r²SCAN+rVV10 predicts that In_{Fe} in CdI2-type iron diiodide (1 in 8) has a density of states within about 0.4 eV of the Fermi level of 0.567 states/eV per atom, a spin polarisation near the Fermi level of -41.38 %, a net spin moment of the cell of 4.375 μB and a largest spin moment on one atom of 3.484 μB.
PBEsol gives V_{Si}^0 in CaF2-type cobalt disilicide (24-atom cell) a density of states within about 0.4 eV of the Fermi level of 0.438 states/eV per atom.
LDA predicts that Ni8Ge5Si3 (space group Pm) has a density of states within about 0.4 eV of the Fermi level of 0.317 states/eV per atom.
r2SCAN gives Mn_{Ni} (next to 3 Ag, 1 Cu, 6 Ni and 4 Sn) in Ni4AgCuSn2 (space group R-3m) (25% Mn) a density of states within about 0.4 eV of the Fermi level of 0.530 states/eV per atom, a spin polarisation near the Fermi level of -19.24 %, a net spin moment of the cell of 4.133 μB and a largest spin moment on one atom of 3.892 μB.
r²SCAN+rVV10 predicts that Sn_{Si} in B31 nickel monosilicide (1 in 16) has a density of states within about 0.4 eV of the Fermi level of 0.263 states/eV per atom.
PW91 predicts that Si3Ge2Sn (space group P3m1) has a density of states within about 0.4 eV of the Fermi level of 0.089 states/eV per atom.
PBEsol predicts that Ti substituting for Nb (next to 3 C and 3 N) in Nb5C2N3 (space group P-6m2) (20% Ti) has a density of states within about 0.4 eV of the Fermi level of 0.484 states/eV per atom, a spin polarisation near the Fermi level of 5.93 %, a net spin moment of the cell of 0.352 μB and a largest spin moment on one atom of 0.180 μB.
r2SCAN predicts that Ge_{Al} in B2 IrAl (6.25% Ge) (remark: doubtful) has a density of states within about 0.4 eV of the Fermi level of 0.332 states/eV per atom.
PBEsol predicts that a neutral Au vacancy in Pt3Au (space group C2/c) (32-atom cell) (remark: doubtful) has a density of states within about 0.4 eV of the Fermi level of 1.176 states/eV per atom.
WC predicts that Sb_{Ge} (site 3 of 4) in Pt2GeSi (space group Pm) (25% Sb) has a density of states within about 0.4 eV of the Fermi level of 0.303 states/eV per atom.
r²SCAN+D3(BJ) predicts that Ta2TiMoS8 (space group Pmm2) has a density of states within about 0.4 eV of the Fermi level of 0.560 states/eV per atom.
PBE predicts that W3Mo5 (space group Pmmm) has a density of states within about 0.4 eV of the Fermi level of 0.582 states/eV per atom.
PBEsol gives O_{C} (site 1 of 2) in Ta6AlSiC4 (space group P-6m2) (1 in 16) a density of states within about 0.4 eV of the Fermi level of 0.345 states/eV per atom.
LDA predicts that Sb_{Se} (next to 3 Mo) in MoVS2Se2 (space group P3m1) (1 in 8) has a density of states within about 0.4 eV of the Fermi level of 0.516 states/eV per atom, a spin polarisation near the Fermi level of -12.33 %, a net spin moment of the cell of 2.507 μB and a largest spin moment on one atom of 0.731 μB.
PBEsol+U predicts that TiRuNb2O8 (space group C222) (remark: doubtful) has a density of states within about 0.4 eV of the Fermi level of 0.125 states/eV per atom.
PBEsol predicts that FeCo2NiPd4 (space group Pm) has a density of states within about 0.4 eV of the Fermi level of 1.055 states/eV per atom, a spin polarisation near the Fermi level of -61.68 %, a largest spin moment on one atom of 2.923 μB and an energy of mixing from FeCo2Ni5 and FeCo2Pd5 in the Pm structure of 36.65 meV/atom.
PBE gives V_{Ga}^0 in Au5Ga (space group R32) (24-atom cell) a density of states within about 0.4 eV of the Fermi level of 0.327 states/eV per atom.
PBEsol predicts that Ta_{Si}^0 (site 1 of 2) in TaTi3Si4 (space group Pmmm) (32-atom cell) has a density of states within about 0.4 eV of the Fermi level of 0.635 states/eV per atom.
r2SCAN gives Y2InCu (space group P4/mmm) a density of states within about 0.4 eV of the Fermi level of 0.725 states/eV per atom.
PBE+D3(BJ) predicts that Sb_{Se} (site 2 of 4) in HfMoSe4 (space group P-3m1) (12.5% Sb) has a density of states within about 0.4 eV of the Fermi level of 0.247 states/eV per atom.
LDA predicts that As_{Se} (site 4 of 4) in TiPt2S2Se4 (space group P3m1) (25% As) has a density of states within about 0.4 eV of the Fermi level of 0.434 states/eV per atom.
r2SCAN gives Pb_{Zr} in Zr2CSe (space group R-3m) (1 in 14) a density of states within about 0.4 eV of the Fermi level of 0.262 states/eV per atom.
revPBE gives Pb_{Zr} in HfZrN2 (space group P4/mmm) (under +1% of biaxial strain in the (001) plane, 25% Pb) a density of states within about 0.4 eV of the Fermi level of 0.302 states/eV per atom.
PBE predicts that a neutral Ti vacancy in HfTiC2 (space group R-3m) (28-atom cell) has a density of states within about 0.4 eV of the Fermi level of 0.285 states/eV per atom.